Calculated properties

Crystal & Space group & System & Theory & Remark & Result \\
\hline
tetragonal Zr$_{3}$Fe$_{2}$Au & P4/mmm, #123 & - & DFT-PBEsol & - & elastic stiffness c33 244.8 GPa; elastic stiffness c44 44.25 GPa; polycrystalline Poisson's ratio ν (Hill average) 0.363; polycrystalline longitudinal sound velocity 4.796 km s⁻¹; S-wave velocity of the polycrystalline material 2.222 km s⁻¹; Debye temperature (elastic) 292.1 K \\
hexagonal FePtSi & P6$_{3}$/mmc, #194 & lattice fixed to that of FeNiSi & DFT-r2SCAN & - & net magnetization 0.80 μ_B/atom \\
Cu4FeSi2S7 & C2 & - & WC & not the ground state & highest spin magnetic moment among all atomic sites 3.333 μ_B \\
rhombohedral Fe$_{6}$SnSi & R$\bar{3}$m, #166 & - & BEEF-vdW & - & net magnetization 1.36 μ_B/atom \\
tetragonal Cd$_{4}$SSe$_{2}$Te & P4/mmm, #123 & - & PET-MAD-S 1.6 (machine-learned potential) & - & elastic stiffness c44 27.76 GPa; polycrystalline Poisson's ratio ν (Hill average) 0.289; polycrystalline longitudinal sound velocity 3.851 km s⁻¹; S-wave velocity of the polycrystalline material 2.098 km s⁻¹; Debye temperature (elastic) 242.5 K \\
tetragonal CaPt$_{2}$GaSi & P4/nmm, #129 & - & DFT-r2SCAN & - & mean atomic volume 18.0 Å3/atom \\
AsBr4Rb & C2, no. 5 & - & rev-vdW-DF2 & doubtful: it includes the strain energy of another functional's geometry & formation enthalpy -1.14 eV per atom \\
tetragonal NiCu$_{3}$Al & I4mm, #107 & at p = 2.5 GPa & DFT-PBEsol & - & D(E) averaged from about 0.2 eV below to about 0.2 eV above E$_{F}$ 0.436 states/eV per atom \\
β-O & R$\bar{3}$m, #166 & - & TPSSh & - & calculated bandgap 3.30 eV \\
Pt4In3Sn & I4/mmm & - & DFT-r2SCAN & - & Debye temperature (elastic) 116.2 K \\
Rh7Au2 & P-31m & - & vdW-DF-cx & - & D(E) averaged from about 0.2 eV below to about 0.2 eV above E$_{F}$ 1.696 states/eV per atom \\
tetragonal Zr$_{3}$TiO$_{8}$ & I$\bar{4}$2m, #121 & -0.8% biaxial strain parallel to (001) & rigid-ion Morse (force field) & - & mean atomic volume 11.1 Å3/atom \\
trigonal CoMn & P3m1, #156 & +2.4% biaxial strain parallel to (10$\bar{1}$0) & DFT (LDA) & - & D(E) averaged from about 0.2 eV below to about 0.2 eV above E$_{F}$ 1.424 states/eV per atom; average v$_{F}$ 2.438 10⁵ m/s; spin polarization near the Fermi level -4.23 %; highest spin magnetic moment among all atomic sites 1.361 μ_B \\
tetragonal LuScRh$_{2}$Te$_{2}$ & P$\bar{4}$m2, #115 & - & DFT-HSE06 & - & calculated direct band gap 0.528 eV \\
tetragonal Ti$_{2}$Ru$_{2}$CoCuAl$_{2}$ & P$\bar{4}$m2, #115 & - & DFT-PBEsol & - & elastic stiffness c33 274.4 GPa; elastic stiffness c44 115.9 GPa; polycrystalline Poisson's ratio ν (Hill average) 0.307; polycrystalline longitudinal sound velocity 6.522 km s⁻¹; S-wave velocity of the polycrystalline material 3.443 km s⁻¹; Debye temperature (elastic) 485.4 K \\
hexagonal RbLiWO$_{4}$ & P6$_{3}$, #173 & - & DFT-r2SCAN & doubtful: the cell is unstable against strain in DFT & shear modulus (VRH average) 9.47 GPa; Young's modulus (Voigt–Reuss–Hill average) 25.43 GPa; elastic stiffness c11 39.87 GPa; elastic stiffness c12 18.72 GPa; elastic stiffness c13 17.04 GPa; elastic stiffness c33 59.37 GPa \\
trigonal Cd$_{5}$HgS$_{5}$Te & P3m1, #156 & - & Stillinger-Weber (force field) & - & bulk elastic modulus 60 GPa \\
trigonal Pb$_{7}$Bi$_{2}$ & P$\bar{3}$1m, #162 & (0001) biaxial strain, ε$_{∥}$ = -2.4%, ε$_{⊥}$ = 0 & DFT-PBEsol & doubtful: the k-mesh, or the interpolation on it, may be too coarse & D(E) averaged from about 0.2 eV below to about 0.2 eV above E$_{F}$ 0.620 states/eV per atom; total energy per atom referenced to zero strain 12.63 meV atom⁻¹; average of the two in-plane principal stresses (tension taken as positive) -2.882 GPa \\
orthorhombic Zn$_{2}$AlNS$_{2}$ & Cmc2$_{1}$, #36 & - & DFT-HSE06 & - & calculated direct band gap 3.658 eV; harmonic mean of the directional hole effective masses 0.573 m0 \\
rhombohedral Au$_{2}$Pb$_{5}$ & R$\bar{3}$m, #166 & - & DFT-HSE06 & - & mean atomic volume 29.2 Å3/atom \\
CsNaBi2Ti4O12 & Amm2 & -1% biaxial strain in the (001) plane & DFT-r2SCAN & - & mean atomic volume 13.8 Å3/atom \\
tetragonal V$_{5}$W$_{3}$Pd$_{4}$ & I4mm, #107 & ordered, space group I4mm, 50% unlike pairs & HISS & - & calculated bandgap 0.00 eV \\
orthorhombic TeS$_{2}$ & P2$_{1}$2$_{1}$2$_{1}$, #19 & - & rev-vdW-DF2 & - & shear modulus (VRH average) 10.38 GPa; Young's modulus (Voigt–Reuss–Hill average) 25.78 GPa; polycrystalline Poisson's ratio ν (Hill average) 0.242 \\
HfTi2Si3 & C2/c & - & PET-OMat-S (machine-learned potential) & - & formation enthalpy -0.76 eV per atom \\